Q: What does WC give for a sheet of Ga2SeS (remark: doubtful)?
A: The valence band maximum below the vacuum level is 5.42 eV.